Within rev-vdW-DF2, (CH3)2NNH2* → CH3N(CH2)NH2* + H* on Cp-precovered Ir(111) (1.9 Cp/nm²) (simulation cell of 1.61 nm² in the surface plane) (remark: this method missed its lab check on clean surfaces' barriers; the layer has a lower arrangement that the search missed; the clean surface's cell may differ in width) is found to have a coverage-induced shift of the transition-state energy from its clean-surface value, both relative to the gas phase of 0.53 eV.
the transfer of one hydrogen atom from SiHCl3* to the surface, leaving SiCl3*, on Cl-modified CoSi(100) (Co/Si-terminated, 8.5 preadsorbed Cl/nm²) (simulation cell of 1.17 nm² in the surface plane) was studied in harmonic transition-state theory on r2SCAN+rVV10//rev-vdW-DF2 (remark: the same calculation in rev-vdW-DF2 missed its lab check on clean surfaces' barriers; the surface itself rearranges; the layer rearranges into a higher form than its reference, and a lower one may exist; the slab's lower magnetic state isn't used; may be too fast, as any rise to the separated fragments isn't counted), where its decadic logarithm of the forward rate coefficient in s⁻¹ at 200 °C equals -7.2, its decadic logarithm of the forward rate coefficient in s⁻¹ at 300 °C equals -3.9 and its decadic logarithm of the forward rate coefficient in s⁻¹ at 400 °C equals -1.5.
Be on the Si site neighboring P on the C site in 4H-SiC (lowest-energy configuration for each charge state) was studied in DD-r2SCAN (remark: not checked against measurements), where its lowest principal value of the force dipole tensor at defect charge q = 0 (positive when it dilates the crystal) equals 5.2 eV, its P2 (q = 0), elastic dipole tensor eigenvalue with P1 ≤ P2 ≤ P3 (positive for expansion) equals 14.7 eV and its largest principal value of the elastic dipole tensor in charge state 0 (positive for lattice expansion) equals 15.3 eV.
wurtzite ZnS with Ca on 8.33% of the cation sites (stress-free, one quasi-random Zn44Ca4S48 cell) was studied in DFT-PBEsol (remark: not checked against measurements), where its lattice parameter a equals 3.844 Å and its cell length c equals 6.236 Å.